First-principles data

gas-phase dissociation CrO2(OH)(OiPr)⁻ → CrO(OH)(OiPr)⁻ + O by ωB97M-V//ωB97X-D3(BJ) (remark: not checked against measurements; the double hybrid and the other functionals disagree) -> E_diss at 0 K 5.09 eV
gas-phase fragmentation of precursor ion [SnH2(CO)]⁻ (a loose complex) to product ion [SnH(CO)]⁻ by neutral loss of H by ωB97M-V//ωB97X-D3(BJ) (remark: not checked against measurements) -> E_diss at 0 K 2.28 eV
the gas-phase dissociation Cr(CO)5(PH3)⁺ → Cr(CO)5 + PH3⁺ by ωB97M-V//ωB97X-D3(BJ) (remark: not checked against measurements; far from the other functionals; the double hybrid and the other functionals disagree) -> E_diss at 0 K 4.00 eV
the gas-phase dissociation LaCp2(SiH3)⁻ → LaCp2 + SiH3⁻ by ωB97M-V//ωB97X-D3(BJ) (remark: not checked against measurements) -> E_diss at 0 K 1.93 eV
the gas-phase dissociation NbF4(OtBu)⁺ (in loosely held pieces) → NbF4 + OtBu⁺ (rearranged) by ωB97M-V//ωB97X-D3(BJ) (remark: not checked against measurements) -> E_diss at 0 K 0.30 eV
gas-phase dissociation La(NH2)(NMe2)2⁻ → La(NH2)(NMe2) + NMe2⁻ by ωB97M-V//ωB97X-D3(BJ) (remark: not checked against measurements) -> E_diss at 0 K 3.24 eV
gas-phase dissociation Co(CO)(NO)(NMe3)⁺ → Co(CO)(NMe3)⁺ + NO by ωB97M-V//ωB97X-D3(BJ) (remark: not checked against measurements; the double hybrid and the other functionals disagree; spin-contaminated) -> E_diss at 0 K 0.80 eV
gas-phase dissociation YCl2(OtBu)⁺ → YCl2⁺ + OtBu by ωB97M-V//ωB97X-D3(BJ) (remark: not checked against measurements) -> E_diss at 0 K 2.45 eV
gas-phase fragmentation of GaH2(NiPr2)⁺ to neutral GaH2 and a rearranged NiPr2⁺ ion by ωB97M-V//ωB97X-D3(BJ) (remark: not checked against measurements) -> E_diss at 0 K 0.53 eV